Relaxed structures from a DFT study of interstitial Li near the interface of amorphous HfO2 on amorphous In3GaZn2O8

They can include metastable forms and reference structures, such as a clean host or a free molecule. Learned potentials proposed many of the starting structures, and made any amorphous part.

A periodic cell (Ga10Hf40In30LiO160Zn20, charge +1), relaxed in r2SCAN:
261
Lattice="11 0 0 0 11 0 0 0 26.6804" pbc="T T T"
In 1.715 9.294 0.238
O 4.336 5.744 0.327
Li 7.169 6.812 0.291
O 5.091 0.014 0.499
Ga 0.814 4.101 0.734
O 3.435 8.26 0.717
In 9.61 1.856 0.942
O 10.504 5.445 0.903
Zn 5.032 1.866 1.105
O 0.342 7.851 1.155
O 7.032 5.169 1.32
O 7.486 9.727 1.518
O 8.735 7.365 1.651
In 9.712 9.439 1.746
O 0.553 2.652 1.919
In 4.738 9.539 1.917
O 0.735 10.244 1.899
O 1.93 5.069 1.964
In 1.846 1.001 2.052
In 3.653 6.509 2.095
Zn 7.23 0.474 2.308
In 8.841 5.277 2.321
O 3.553 2.183 2.432
Zn 5.924 4.133 2.432
Ga 0.719 6.471 2.386
O 9.263 0.434 2.479
Zn 7.153 8.087 2.529
O 6.377 2.268 2.554
O 9.113 3.216 2.767
O 5.272 7.689 2.882
O 3.108 10.453 2.966
Zn 3.009 3.826 3.297
O 2.104 7.353 3.267
O 4.601 5.032 3.454
O 5.775 10.684 3.508
O 10.51 5.896 3.649
In 1.54 9.256 3.72
Zn 4.274 0.888 3.836
O 10.288 9.096 3.879
Zn 7.734 2.479 3.996
In 10.97 3.412 3.983
O 0.694 1.287 4.246
O 7.877 5.657 4.248
In 9.938 0.138 4.516
O 7.35 8.197 4.541
In 5.683 6.542 4.702
In 9.322 7.351 4.689
O 1.843 3.945 4.794
O 7.99 0.712 4.937
In 6.625 9.962 5.311
O 3.507 1.343 5.489
O 9.769 3.669 5.639
O 7.028 3.126 5.712
O 3.792 6.894 5.691
O 1.832 9.277 5.771
Ga 8.075 4.675 5.872
In 1.542 1.18 6.223
In 2.58 5.242 6.249
O 4.742 9.685 6.316
O 6.338 5.588 6.388
O 10.658 0.056 6.51
Ga 3.336 8.46 6.543
O 9.846 7.971 6.571
Ga 4.25 0.393 6.904
Zn 5.489 3.569 6.911
In 7.625 1.419 6.976
Zn 0.304 9.185 6.986
O 7.458 10.324 7.18
O 5.564 1.548 7.413
O 3.832 4.251 7.519
O 8.821 5.324 7.456
O 0.981 5.549 7.473
In 10.563 3.98 7.677
O 2.717 0.288 7.882
O 0.858 2.272 7.914
Ga 9.131 7.057 7.968
O 9.079 2.326 8.081
Zn 6.338 6.069 8.218
O 2.842 8.088 8.279
In 10.322 0.584 8.566
O 6.327 4.08 8.801
O 7.522 7.564 8.759
O 0.491 9.762 8.859
Zn 1.46 6.729 8.985
In 7.02 9.679 9.097
O 10.41 7.027 9.294
Zn 5.41 1.304 9.434
Zn 2.122 1.946 9.36
In 2.631 9.798 9.526
In 4.304 4.462 9.592
O 4.966 10.372 9.583
O 7.285 1.186 9.68
O 9.05 10.03 9.722
In 8.011 3.359 9.757
O 10.038 4.243 9.802
O 3.981 2.439 9.881
O 5.265 6.425 9.853
O 2.634 5.653 10.238
Ga 10.506 8.803 10.264
O 10.43 1.204 10.52
O 2.305 0.46 10.732
O 1.333 8.029 10.713
Ga 9.795 5.91 10.79
In 7.005 7.071 11.033
In 3.743 7.202 11.12
In 8.526 0.56 11.247
O 1.651 2.967 11.189
O 7.998 5.261 11.168
O 6.647 9.103 11.172
O 9.163 7.665 11.34
In 10.6 3.034 11.594
O 3.54 9.167 11.6
Ga 5.148 10.13 11.569
O 8.483 2.687 11.763
Zn 0.765 0.39 11.855
In 3.557 1.922 11.931
O 4.059 4.086 12.074
In 2.024 4.794 12.115
O 10.801 9.7 12.08
O 5.434 0.896 12.219
O 10.862 5.24 12.185
O 5.386 6.777 12.551
In 1.339 8.355 12.795
Zn 8.053 4.211 12.905
O 8.071 10.705 13.045
In 9.13 8.803 13.113
O 10.815 1.517 13.155
O 2.586 6.6 13.189
Ga 4.984 5.109 13.258
O 2.603 0.994 13.564
O 5.21 9.863 13.677
O 6.396 4.101 13.792
O 10.709 7.509 13.884
O 1.23 3.937 13.964
Zn 5.87 8.056 13.997
O 7.72 7.692 14.063
Hf 6.363 0.43 14.217
Zn 3.382 10.371 14.335
O 9.194 4.6 14.417
Hf 10.972 5.594 14.388
Zn 9.777 0.728 14.678
Hf 1.183 2.038 14.691
O 2.239 8.774 14.685
O 4.313 5.299 14.995
O 5.197 1.937 15.088
Hf 3.142 6.992 15.349
O 8.079 0.445 15.399
O 0.482 10.952 15.38
Zn 8.284 6.712 15.566
O 10.434 2.436 15.666
O 4.897 7.983 15.68
Hf 5.817 3.903 15.765
O 1.489 5.923 15.842
O 2.467 2.385 16.226
O 5.858 10.771 16.18
O 9.997 5.958 16.268
O 3.118 10.726 16.289
O 7.48 2.811 16.377
Hf 9.252 3.867 16.437
O 6.946 5.456 16.387
Hf 1.365 9.743 16.659
Hf 4.342 1.212 16.842
O 7.644 7.952 17.044
Hf 5.818 8.947 17.205
Hf 7.792 0.926 17.32
O 4.661 3.423 17.348
O 2.52 7.833 17.301
O 10.809 8.297 17.37
O 0.142 4.121 17.6
Hf 0.648 6.427 17.662
O 9.487 10.689 17.655
Hf 2.025 3.323 17.91
O 9.25 2.088 18.236
O 8.619 4.648 18.231
O 5.945 1.284 18.312
Hf 9.047 8.814 18.326
Hf 7.071 6.028 18.351
O 5.308 7.396 18.43
O 4.495 9.911 18.535
O 7.233 10.036 18.525
O 1.302 10.668 18.472
O 3.367 1.889 18.674
O 2.196 5.189 18.724
O 0.902 2.137 19.118
Hf 10.494 0.566 19.218
Hf 3.588 8.153 19.336
Hf 5.238 3.007 19.429
Hf 10.052 3.681 19.431
O 5.979 4.831 19.372
O 10.682 5.874 19.511
O 8.351 7.193 19.485
O 1.476 7.718 19.734
O 10.017 9.482 19.997
Hf 5.919 10.716 20.04
Hf 2.513 0.666 20.077
O 6.835 2.443 20.487
Hf 1.53 5.775 20.635
O 4.528 1.052 20.725
O 9.831 1.937 20.69
O 3.623 6.61 20.663
O 2.733 9.698 20.729
O 8.738 4.509 20.763
O 5.122 9.062 20.933
O 0.647 0.181 21.001
O 0.496 3.986 21.039
O 4.281 3.695 21.133
Hf 9.302 6.361 21.135
Hf 0.712 9.074 21.182
O 7.362 10.697 21.384
O 2.305 1.919 21.706
O 0.112 6.977 21.89
Hf 7.485 3.477 21.977
Hf 0.318 2.132 22.064
O 8.02 7.623 22.077
Hf 4.409 5.494 22.187
O 6.417 5.2 22.396
O 2.274 5.625 22.534
Hf 4.147 2.155 22.636
Hf 3.929 9.13 22.58
Hf 8.211 9.531 22.646
O 1.977 8.561 22.821
O 10.229 9.389 22.795
O 4.2 0.033 23.107
O 8.865 5.404 23.124
O 6.201 2.347 23.242
O 8.936 2.602 23.223
O 4.828 7.356 23.297
O 4.065 4.07 23.628
O 0.605 0.665 23.725
O 0.467 3.238 23.806
Hf 7.257 6.606 23.789
Hf 1.364 6.866 23.798
O 8.633 10.923 24.23
O 7.263 8.675 24.259
O 3.196 1.839 24.532
Hf 9.765 4.168 24.487
Hf 7.551 1.674 24.633
Hf 10.508 10.247 24.676
O 6.144 0.184 24.91
O 10.929 5.909 24.887
O 3.746 9.21 24.864
O 5.823 5.821 25.072
O 2.813 6.311 25.05
Hf 4.134 0.136 25.238
O 0.584 8.491 25.243
Hf 1.186 1.876 25.273
O 8.068 3.496 25.417
O 8.382 6.424 25.536
Hf 3.806 4.343 25.582
Hf 4.506 7.4 25.598
Hf 7.259 9.886 26.085
O 10.848 0.558 26.206
O 10.593 3.136 26.193
O 9.289 9.166 26.224
O 5.202 3.097 26.332
O 2.145 3.516 26.275
Zn 6.668 4.444 26.264
Hf 10.078 7.128 26.31
O 2.404 0.332 26.509
O 7.923 0.983 26.626
O 6.032 8.332 26.603

A periodic cell (Ga10Hf40In30LiO160Zn20, charge +1), relaxed in r2SCAN:
261
Lattice="11 0 0 0 11 0 0 0 26.6804" pbc="T T T"
In 1.673 9.326 0.236
O 4.431 5.839 0.339
O 5.016 0.064 0.517
Ga 0.807 4.104 0.719
O 3.366 8.262 0.691
O 10.456 5.464 0.889
Li 6.132 6.714 0.909
In 9.607 1.853 0.953
Zn 4.959 1.906 1.09
O 0.286 7.843 1.134
O 7.015 5.163 1.376
O 7.518 9.697 1.478
In 9.734 9.422 1.79
O 0.526 2.683 1.931
O 1.906 5.081 1.94
In 4.69 9.523 1.866
O 0.739 10.249 1.907
In 3.562 6.51 2.084
Zn 7.21 0.476 2.212
In 1.785 1.021 2.207
O 8.836 7.462 2.318
O 3.513 2.187 2.446
In 8.814 5.279 2.35
Ga 0.659 6.464 2.378
O 9.247 0.425 2.488
Zn 5.901 4.08 2.45
O 6.294 2.213 2.612
O 5.309 7.612 2.739
Zn 7.136 8.277 2.713
O 9.066 3.203 2.762
O 3.109 10.444 2.993
Zn 2.996 3.823 3.334
O 2.044 7.35 3.264
O 4.571 5.033 3.43
O 5.803 10.601 3.471
O 10.552 5.758 3.674
Zn 4.343 0.878 3.807
In 1.548 9.258 3.771
Zn 7.711 2.449 4.002
In 10.941 3.49 3.992
O 10.354 9.165 3.959
O 0.697 1.314 4.234
O 7.855 5.622 4.283
In 9.928 0.179 4.533
In 9.289 7.364 4.577
In 5.678 6.512 4.698
O 7.228 8.157 4.698
O 1.844 3.914 4.837
O 7.97 0.702 4.961
In 6.602 9.986 5.363
O 3.52 1.323 5.452
O 7.015 3.104 5.717
O 9.751 3.636 5.665
O 3.785 6.897 5.676
O 1.845 9.252 5.815
Ga 8.057 4.655 5.89
In 1.551 1.246 6.214
In 2.576 5.248 6.267
O 6.286 5.535 6.401
O 4.732 9.694 6.352
O 10.681 0.09 6.508
O 9.826 7.938 6.501
Ga 3.347 8.447 6.575
Ga 4.231 0.406 6.903
Zn 5.471 3.572 6.916
Zn 0.256 9.184 6.946
In 7.617 1.434 7.003
O 7.471 10.343 7.213
O 5.549 1.55 7.421
O 3.801 4.225 7.536
O 8.789 5.311 7.478
O 0.969 5.566 7.476
In 10.553 3.992 7.685
O 2.7 0.323 7.881
O 0.86 2.301 7.917
Ga 9.121 7.061 7.926
O 9.08 2.329 8.104
Zn 6.352 6.062 8.215
O 2.881 8.075 8.319
In 10.333 0.589 8.563
O 7.521 7.57 8.746
O 6.319 4.072 8.813
O 0.481 9.75 8.832
Zn 1.448 6.738 8.99
In 7.015 9.68 9.11
O 10.389 7.037 9.271
Zn 5.403 1.302 9.439
Zn 2.123 1.961 9.359
In 2.617 9.812 9.511
In 4.304 4.461 9.598
O 4.949 10.373 9.593
O 7.277 1.191 9.689
O 9.05 10.036 9.729
In 8.009 3.365 9.765
O 10.042 4.25 9.807
O 5.272 6.421 9.848
O 3.979 2.439 9.891
O 2.635 5.66 10.239
Ga 10.497 8.803 10.252
O 10.437 1.21 10.517
O 2.299 0.464 10.728
O 1.314 8.025 10.704
Ga 9.795 5.919 10.779
In 7.006 7.071 11.027
In 3.75 7.219 11.085
In 8.532 0.567 11.243
O 1.653 2.974 11.193
O 8 5.263 11.166
O 6.628 9.097 11.174
O 9.16 7.668 11.336
In 10.604 3.042 11.593
O 3.519 9.167 11.613
Ga 5.131 10.132 11.57
O 8.489 2.691 11.767
Zn 0.763 0.391 11.854
In 3.554 1.927 11.934
O 4.058 4.089 12.075
In 2.026 4.805 12.113
O 10.802 9.703 12.079
O 5.427 0.896 12.222
O 10.863 5.252 12.181
O 5.377 6.783 12.542
In 1.346 8.361 12.787
Zn 8.059 4.219 12.902
O 8.064 10.703 13.035
In 9.133 8.806 13.108
O 10.815 1.521 13.153
O 2.574 6.602 13.202
Ga 4.985 5.116 13.252
O 2.602 0.996 13.564
O 5.206 9.863 13.676
O 6.4 4.109 13.786
O 10.713 7.52 13.884
O 1.229 3.942 13.961
Zn 5.869 8.057 13.986
O 7.72 7.694 14.057
Hf 6.366 0.428 14.206
Zn 3.381 10.373 14.333
O 9.199 4.61 14.414
Hf 10.978 5.605 14.382
Zn 9.78 0.731 14.673
Hf 1.184 2.044 14.686
O 2.237 8.779 14.689
O 4.318 5.3 14.993
O 5.203 1.939 15.081
Hf 3.145 6.991 15.34
O 8.084 0.441 15.389
O 0.485 10.958 15.378
Zn 8.287 6.71 15.556
O 10.434 2.437 15.665
O 4.899 7.984 15.673
Hf 5.823 3.903 15.757
O 1.493 5.924 15.843
O 2.474 2.389 16.218
O 5.865 10.773 16.176
O 10.002 5.962 16.266
O 3.122 10.73 16.29
O 7.487 2.809 16.369
Hf 9.255 3.872 16.429
O 6.954 5.453 16.384
Hf 1.367 9.746 16.648
Hf 4.35 1.215 16.835
O 7.649 7.948 17.04
Hf 5.825 8.945 17.195
Hf 7.797 0.923 17.31
O 4.676 3.421 17.346
O 2.53 7.832 17.303
O 10.816 8.297 17.364
O 0.143 4.117 17.595
O 9.494 10.686 17.645
Hf 0.65 6.427 17.656
Hf 2.024 3.321 17.901
O 9.25 2.08 18.241
O 8.624 4.644 18.227
O 5.953 1.284 18.308
Hf 7.076 6.023 18.349
Hf 9.051 8.812 18.316
O 5.315 7.389 18.418
O 4.506 9.905 18.529
O 7.241 10.036 18.519
O 1.303 10.668 18.468
O 3.372 1.892 18.666
O 2.2 5.184 18.715
O 0.904 2.134 19.115
Hf 10.495 0.561 19.214
Hf 3.59 8.144 19.311
Hf 5.246 3.001 19.425
Hf 10.056 3.671 19.426
O 5.989 4.827 19.379
O 10.686 5.864 19.506
O 8.358 7.189 19.485
O 1.475 7.71 19.725
O 10.018 9.484 19.985
Hf 5.93 10.718 20.034
Hf 2.517 0.669 20.066
O 6.832 2.424 20.499
Hf 1.539 5.766 20.622
O 3.63 6.6 20.64
O 4.53 1.048 20.713
O 9.836 1.932 20.694
O 2.737 9.695 20.707
O 8.734 4.493 20.752
O 5.133 9.063 20.924
O 0.654 0.176 20.997
O 0.501 3.982 21.037
O 4.285 3.69 21.131
Hf 9.311 6.341 21.124
Hf 0.709 9.071 21.162
O 7.368 10.675 21.39
O 2.313 1.915 21.704
O 0.119 6.966 21.884
Hf 7.501 3.454 21.985
Hf 0.331 2.124 22.064
O 8.037 7.592 22.095
Hf 4.428 5.491 22.167
O 6.434 5.185 22.401
O 2.297 5.615 22.519
Hf 3.915 9.157 22.542
Hf 4.156 2.159 22.636
Hf 8.202 9.505 22.655
O 1.966 8.571 22.794
O 10.216 9.391 22.781
O 4.215 0.049 23.094
O 8.89 5.359 23.105
O 8.934 2.568 23.244
O 6.206 2.333 23.261
O 4.76 7.368 23.271
O 4.081 4.08 23.634
O 0.619 0.652 23.731
O 0.471 3.217 23.806
Hf 7.304 6.558 23.81
Hf 1.397 6.865 23.762
O 7.262 8.613 24.277
O 8.62 10.877 24.26
O 3.222 1.854 24.537
Hf 9.769 4.14 24.489
Hf 7.544 1.647 24.66
Hf 10.516 10.241 24.666
O 10.977 5.882 24.833
O 3.71 9.228 24.816
O 6.149 0.144 24.934
O 5.804 5.833 25.029
O 2.811 6.304 25.074
Hf 4.125 0.137 25.232
O 0.591 8.477 25.21
Hf 1.206 1.862 25.29
O 8.077 3.465 25.439
O 8.439 6.309 25.532
Hf 4.48 7.445 25.502
Hf 3.846 4.378 25.586
Hf 7.28 9.819 26.075
O 10.816 0.549 26.2
O 10.611 3.131 26.199
Hf 10.128 7.09 26.218
O 9.293 9.08 26.233
O 2.167 3.541 26.266
Zn 6.769 4.559 26.254
O 2.368 0.316 26.433
O 5.244 3.187 26.388
O 5.932 8.38 26.609
O 7.907 0.963 26.659

A periodic cell (Ga10Hf40In30LiO160Zn20, charge +1), relaxed in HSE06:
261
Lattice="11 0 0 0 11 0 0 0 26.6804" pbc="T T T"
In 1.706 9.284 0.244
O 4.328 5.781 0.326
Li 7.182 6.819 0.285
O 5.071 0.028 0.518
Ga 0.808 4.096 0.741
O 3.439 8.29 0.716
In 9.623 1.845 0.945
O 10.505 5.447 0.905
Zn 5.04 1.877 1.127
O 0.337 7.856 1.152
O 7.059 5.184 1.321
O 7.485 9.736 1.519
O 8.737 7.379 1.641
In 9.708 9.448 1.748
O 0.578 2.631 1.917
O 1.929 5.086 1.946
In 4.724 9.559 1.931
O 0.73 10.248 1.894
In 1.873 0.99 1.98
In 3.653 6.533 2.091
Zn 7.225 0.47 2.333
In 8.858 5.286 2.329
O 3.548 2.176 2.448
Zn 5.94 4.154 2.424
Ga 0.719 6.478 2.382
O 9.263 0.438 2.481
Zn 7.145 8.089 2.519
O 6.405 2.289 2.55
O 9.15 3.23 2.773
O 5.261 7.711 2.887
O 3.086 10.456 2.959
O 2.104 7.38 3.236
Zn 3.005 3.846 3.269
O 4.605 5.054 3.429
O 5.752 10.694 3.524
O 10.497 5.948 3.639
In 1.524 9.264 3.71
Zn 4.225 0.878 3.863
O 10.278 9.113 3.876
Zn 7.757 2.489 3.996
In 10.982 3.377 4.002
O 7.883 5.667 4.245
O 0.659 1.296 4.301
In 9.928 0.136 4.523
O 7.338 8.205 4.537
In 5.659 6.547 4.7
In 9.308 7.368 4.679
O 1.838 3.999 4.757
O 7.986 0.704 4.933
In 6.608 9.957 5.311
O 3.468 1.307 5.525
O 9.778 3.689 5.636
O 7.042 3.128 5.712
O 3.769 6.888 5.691
O 1.815 9.278 5.756
Ga 8.078 4.682 5.863
In 1.519 1.111 6.255
In 2.567 5.232 6.253
O 4.727 9.676 6.311
O 6.338 5.6 6.367
O 10.631 0.025 6.523
Ga 3.315 8.459 6.535
O 9.844 7.93 6.564
Ga 4.243 0.373 6.93
Zn 5.498 3.566 6.917
In 7.613 1.415 6.962
Zn 0.286 9.165 6.987
O 7.426 10.33 7.176
O 5.559 1.543 7.4
O 3.846 4.277 7.51
O 8.81 5.3 7.461
O 0.985 5.501 7.494
In 10.553 3.951 7.674
O 2.712 0.248 7.906
O 0.845 2.239 7.915
Ga 9.131 7.026 7.965
O 9.073 2.296 8.063
Zn 6.336 6.051 8.209
O 2.802 8.092 8.262
In 10.297 0.567 8.574
O 7.521 7.549 8.744
O 6.325 4.075 8.807
O 0.457 9.749 8.866
Zn 1.457 6.707 8.994
In 7.022 9.649 9.086
O 10.399 7.008 9.298
Zn 5.417 1.31 9.43
Zn 2.112 1.921 9.368
In 2.593 9.766 9.541
In 4.293 4.456 9.577
O 5.015 10.378 9.559
O 7.29 1.243 9.705
O 9.023 10.033 9.727
In 8.011 3.351 9.753
O 10.02 4.222 9.793
O 3.974 2.441 9.88
O 5.256 6.403 9.853
O 2.642 5.647 10.254
Ga 10.485 8.79 10.27
O 10.414 1.186 10.522
O 2.3 0.437 10.738
O 1.31 8.031 10.719
Ga 9.785 5.891 10.788
In 6.992 7.046 11.011
In 3.757 7.17 11.149
In 8.509 0.571 11.247
O 1.64 2.954 11.185
O 7.995 5.256 11.165
O 6.636 9.063 11.157
O 9.151 7.652 11.331
O 3.564 9.141 11.53
Ga 5.155 10.118 11.535
In 10.599 3.016 11.584
O 8.5 2.692 11.764
Zn 0.748 0.373 11.856
In 3.551 1.907 11.922
O 4.039 4.063 12.093
In 2.019 4.772 12.113
O 10.785 9.679 12.09
O 5.415 0.875 12.206
O 10.86 5.216 12.172
O 5.394 6.745 12.554
In 1.3 8.309 12.795
Zn 8.039 4.197 12.908
O 8.047 10.691 13.02
In 9.107 8.791 13.089
O 10.822 1.514 13.16
O 2.591 6.589 13.166
Ga 4.965 5.087 13.269
O 2.612 1 13.56
O 5.197 9.855 13.669
O 6.382 4.086 13.796
O 10.683 7.478 13.865
O 1.232 3.932 13.955
Zn 5.863 8.049 13.985
O 7.72 7.732 14.098
Hf 6.359 0.412 14.207
Zn 3.37 10.363 14.33
O 9.182 4.592 14.423
Hf 10.96 5.568 14.379
Zn 9.789 0.742 14.704
Hf 1.193 2.03 14.687
O 2.225 8.762 14.657
O 4.312 5.297 15.005
O 5.207 1.922 15.093
Hf 3.131 6.992 15.347
O 8.075 0.451 15.384
O 0.495 10.959 15.396
Zn 8.282 6.711 15.573
O 10.448 2.452 15.664
O 4.886 7.977 15.676
Hf 5.821 3.894 15.769
O 1.478 5.916 15.824
O 2.467 2.378 16.232
O 5.868 10.766 16.185
O 10 5.945 16.262
O 3.123 10.715 16.288
O 7.48 2.804 16.387
Hf 9.249 3.861 16.447
O 6.953 5.442 16.393
Hf 1.373 9.738 16.669
Hf 4.343 1.211 16.843
O 7.637 7.935 17.067
Hf 5.811 8.935 17.201
Hf 7.783 0.916 17.311
O 4.672 3.395 17.345
O 2.492 7.827 17.274
O 10.798 8.291 17.38
O 0.137 4.119 17.609
Hf 0.642 6.418 17.645
O 9.469 10.685 17.665
Hf 2.015 3.317 17.91
O 9.252 2.084 18.231
O 8.626 4.651 18.236
O 5.944 1.271 18.323
Hf 9.041 8.81 18.339
Hf 7.074 6.024 18.355
O 5.306 7.393 18.433
O 4.494 9.897 18.533
O 7.221 10.024 18.523
O 1.295 10.67 18.474
O 3.367 1.894 18.678
O 2.185 5.184 18.715
O 0.903 2.133 19.123
Hf 10.49 0.568 19.216
Hf 5.241 2.998 19.436
Hf 10.05 3.68 19.435
O 5.977 4.818 19.353
Hf 3.614 8.15 19.378
O 10.689 5.883 19.515
O 8.351 7.189 19.498
O 1.504 7.724 19.754
O 10.021 9.487 19.999
Hf 5.901 10.701 20.029
Hf 2.504 0.675 20.079
O 6.83 2.447 20.503
Hf 1.532 5.78 20.63
O 4.521 1.043 20.725
O 9.835 1.938 20.687
O 3.627 6.579 20.665
O 2.725 9.714 20.746
O 8.738 4.508 20.767
O 5.085 9.036 20.917
O 0.643 0.189 20.998
O 0.493 3.989 21.035
Hf 9.307 6.357 21.136
O 4.301 3.689 21.153
Hf 0.714 9.08 21.184
O 7.33 10.659 21.382
O 2.307 1.921 21.71
O 0.116 6.981 21.889
Hf 7.476 3.489 21.986
Hf 0.321 2.137 22.058
O 8.035 7.619 22.09
Hf 4.4 5.489 22.21
O 6.411 5.212 22.403
O 2.267 5.628 22.535
Hf 4.152 2.15 22.642
Hf 3.92 9.138 22.593
Hf 8.214 9.529 22.647
O 1.976 8.562 22.826
O 10.232 9.393 22.798
O 4.217 0.035 23.117
O 8.856 5.397 23.126
O 8.925 2.61 23.23
O 6.203 2.351 23.254
O 4.823 7.366 23.297
O 4.057 4.061 23.644
O 0.598 0.674 23.721
O 0.452 3.237 23.808
Hf 7.257 6.61 23.79
Hf 1.359 6.868 23.796
O 8.634 10.919 24.226
O 7.272 8.678 24.257
O 3.192 1.824 24.539
Hf 9.757 4.174 24.495
Hf 7.56 1.674 24.635
Hf 10.511 10.253 24.675
O 6.149 0.192 24.934
O 10.924 5.918 24.889
O 3.749 9.217 24.858
O 2.817 6.322 25.043
O 5.817 5.832 25.073
Hf 4.138 0.136 25.249
O 0.585 8.499 25.249
Hf 1.182 1.888 25.261
O 8.061 3.498 25.415
O 8.383 6.424 25.533
Hf 3.796 4.37 25.593
Hf 4.511 7.416 25.601
Hf 7.275 9.889 26.086
O 10.857 0.568 26.197
O 10.586 3.137 26.202
O 9.299 9.174 26.229
O 2.135 3.525 26.268
Zn 6.671 4.457 26.267
Hf 10.073 7.131 26.319
O 5.178 3.143 26.381
O 2.399 0.321 26.516
O 7.949 0.983 26.617
O 6.044 8.338 26.594
